Computed values

DFT (LDA) predicts that Mg+Ta co-substituted ZrO2 with the tetragonal P42/nmc structure (cation-site fractions: 3.12% Mg, 6.25% Ta) (zero stress, one Zr29Ta2MgO64 special quasirandom structure (SQS)) (remark: not checked against measurements) has a calculated band gap (counting any defect levels) of 3.92 eV.

HSE06 on r²SCAN+rVV10 geometries predicts that GaN:B (4.17 cat%), layered hexagonal structure with the layers fixed flat (epitaxial constraint: wurtzite-phase (0001), biaxial strain -3%, single quasirandom configuration, Ga46B2N48) (remark: this method missed its lab check) has a calculated band gap (counting any defect levels) of 2.93 eV.

hybrid DFT (HSE06) predicts that ZrO2:Pb (9.38 cat%) in the monoclinic P21/c phase with compensating V_O on 4.69% of sites (zero stress, one Zr29Pb3O61 special quasirandom structure (SQS)) (remark: not checked against measurements) has a calculated band gap (counting any defect levels) of 3.94 eV.

HSE06 on r²SCAN+rVV10 geometries gives perovskite-phase SrTiO3 with Y occupying 1 of the Sr sites and Al occupying 1 of the Ti sites in 8 formula units (one SQS supercell relaxed to zero stress, P1 symmetry) (remark: not checked against measurements) a calculated band gap of 3.66 eV.